monoclinic NaLiZnSe2 (space group C2/m), (010) facet, 4.0 Å thick film by hybrid DFT (HSE06) -> calculated band gap 3.31 eV
tetragonal Pt3Ga (space group I4/mcm), (101) facet, 4.5 Å thick film by DFT (r2SCAN) -> surface energy 1.65 J/m2
monoclinic Mg3ZnAl (space group C2/m), (100) facet, 10.4 Å thick film by rev-vdW-DF2 (remark: doubtful: it includes the strain energy of another functional's geometry) -> surface energy 0.73 J/m2
cubic Al5Se8 (space group F-43m), (001) facet, 10.4 Å thick film by HISS (remark: doubtful: it includes the strain energy of another functional's geometry) -> surface energy 0.06 J/m2
tetragonal ordered Cd0.2Zn0.8S0.2Se0.8 (space group I-4m2), neutral interstitial hydrogen (H_{i}), 30-atom simulation cell by DFT (r2SCAN) -> net spin moment of the cell 0.969 μB, largest spin moment on one atom 0.118 μB
monoclinic Ni3Si4 (space group C2/m), (010) facet, 5.4 Å thick film by DFT (LDA) (remark: doubtful: it includes the strain energy of another functional's geometry) -> surface energy 2.03 J/m2
BaPdSi3 (space group I4mm), (100) surface, 4.4 Å film by AM05 (remark: doubtful: it includes the strain energy of another functional's geometry) -> surface energy 0.96 J/m2
L10 AuCu (space group P4/mmm), substitutional silver impurity at the gold site (Ag_{Au}), 12.5% Ag substitution by DFT (r2SCAN) -> change in volume per atom -0.105 %
orthorhombic SrYCuS3 (space group Cmcm), neutral strontium on the yttrium site (Sr_{Y}), 36-atom simulation cell by DFT (r2SCAN) -> mean outward shift of the defect site's first shell of neighbours 0.122 Å, largest shift of a host atom 0.154 Å
triclinic RbC2O2 (space group P-1), substitutional nitrogen impurity at the carbon site (N_{C}), 1-in-12 replacement by hybrid DFT (HSE06) (remark: doubtful: it includes the strain energy of another functional's geometry) -> substitution energy 2.04 eV
monoclinic Mg3Be3NiO8 (space group C2/m) by SCAN -> hole mass (harmonic mean over directions) 1.262 m_e
hexagonal Mg3Hf3Zr (space group P6_3/m) by PET-MAD-S 1.6 (machine-learned potential) -> shear modulus (Hill average) 26.38 GPa, Young's modulus (Hill average) 69.96 GPa, elastic constant C11 102.8 GPa, elastic constant C12 66.95 GPa, elastic constant C13 31.61 GPa, elastic constant C33 136.8 GPa
monoclinic CaMgF4 (space group C2/c), neutral interstitial copper (Cu_{i}), 24-atom simulation cell by WC -> net spin moment of the cell 0.959 μB, largest spin moment on one atom 0.347 μB
tetragonal Ca4YSe5 (space group I4/m) by DFT (PBEsol) -> density of states within about 0.4 eV of the Fermi level 0.234 states/eV per atom
trigonal Ti2W4CN5 (space group P3m1), substitutional chlorine impurity at the carbon site (Cl_{C}), 1-in-4 replacement by DFT (PBEsol) -> substitution energy 1.73 eV
KHgSe (space group C2/m), (001) surface, 14.5 Å film by WC -> electron affinity 2.49 eV
monoclinic In5Sn2Bi4 (space group P2/m) by DFT (PBEsol) -> lattice constant a 8.347 Å, lattice constant b 3.357 Å, lattice constant c 10.97 Å, density 8.914 g/cm³, mean distance to the nearest neighbour 3.186 Å, β of the conventional cell 93.15 °
monoclinic HfNb2Mo8 (space group C2/m) by hybrid DFT (HSE06) -> density of states within about 0.4 eV of the Fermi level 0.478 states/eV per atom
Sc4GeS3 (space group I4/mmm) by SOGGA (remark: doubtful: it includes the strain energy of another functional's geometry) -> energy of formation -1.72 eV/atom
Ag3AuCd2O8 (space group P-1) by DFT (r2SCAN) -> energy of mixing from Ag2CdO4 and Au2CdO4 in the I41/a structure -3.617 meV/atom
hexagonal BaHfAs2 (space group P6_3/mmc), (11-20) facet, 8.0 Å thick film by hybrid DFT (HSE06) (remark: doubtful: it includes the strain energy of another functional's geometry) -> surface energy 0.73 J/m2
tetragonal ScZr2Ni2 (space group P4/mbm), (100) facet, 10.9 Å thick film by DFT (r2SCAN) -> surface energy 1.76 J/m2
tetragonal YScGa (space group P4/nmm), (100) facet, 12.7 Å thick film by r2SCAN+D3(BJ)+SOC -> calculated band gap 0.00 eV
monoclinic TaW2S6 (space group Cm), substitutional nitrogen impurity at the sulfur site (N_{S}) (site 1 of 6), 1-in-30 replacement by r2SCAN+D3(BJ) (remark: doubtful: the average over energy may be far from the value at the Fermi level itself, and can even change the other way) -> density of states within about 0.4 eV of the Fermi level 0.287 states/eV per atom